compound & symmetry & system & method & result & expt. \\
\hline
Li2W2O7 & P-1 & - & r2SCAN & K0 64 GPa & - \\
Na2ZnO2 & P21/c & - & G₀W₀@r2SCAN (with r2SCAN's spin-orbit coupling added) & computed direct bandgap Eg,dir (G0W0 with SOC) 3.98 eV; computed energy difference between the lowest direct and fundamental quasiparticle gaps (G₀W₀ including spin–orbit coupling) 0.00 eV & - \\
FeSbO4 & P2/c & (110) surface & r2SCAN & specific surface energy 0.95 J/m² & - \\
BiCuS2 & P3m1 & - & HSE06 & computed electronic band gap 1.04 eV & BiCuS2 (Pnma): band gap 1.65 eV (approximate value) \\
Ag12Mo4O17 & P2/m & - & r2SCAN & ΔHf -1.10 eV per atom & - \\
NaBiS2 & P41212 & - & r2SCAN+rVV10 & atomic volume 23.4 Å³/atom & - \\
Bi3AlO6 & Cc & - & r2SCANh & computed electronic band gap 3.98 eV & - \\
Ti7F27 & P1 & - & r2SCAN+U+rVV10 & D_calc 2.71 g/cm³ & - \\
Sc4Cu7Be & P-3m1 & (10-12)-oriented surface & r2SCAN & workfunction 3.24 eV & - \\
KBC7 & Pmmm & - & r2SCAN & weighted surface energy of the Wulff shape 0.91 J/m²; Wulff area fraction of the main facet family 69 %; flatness of the equilibrium crystal shape 6.15; elongation of the equilibrium crystal shape 1.02; sphericity of the Wulff shape 0.57; formation energy at a particle size of 5 nm 0.030 eV per atom & - \\
Lu4Sc2Hf4C8Bi & P2/m & - & r2SCAN & K0 113 GPa & - \\
(C3AsN3BrF7)(C3AsN3F8)3 & P1 & (010)-oriented surface & r2SCAN+rVV10 & specific surface energy 0.11 J/m² & - \\
Gd2Th2UO10 & R-3m & (01-15) surface & r2SCAN & ionization energy 6.10 eV & - \\
NiBe3Zn2 & R-3m & - & r2SCAN & K0 140 GPa & - \\
KSr2Ni5Ge5 & P4/nmm & - & r2SCAN+rVV10 & net magnetization 0.00 μB/atom & - \\
Bi2SiO4 & Ccce & - & HSE06 & computed electronic band gap 2.00 eV & - \\